At the hybrid DFT (HSE06) level, the oxygen vacancy with 2 adjacent Hf replaced by 2 La near the interface between amorphous HfO2 and amorphous In2O3 (0.0 Å into the amorphous HfO2 from interface 1) (remark: one site in one model; shallow levels aren't counted; the defect moves or rebonds away from this site) shows a stable charge with the Fermi level at the VBM of amorphous In2O3 of 2 e and a stable charge with the Fermi level at the CBM of amorphous In2O3 of 0.00 e.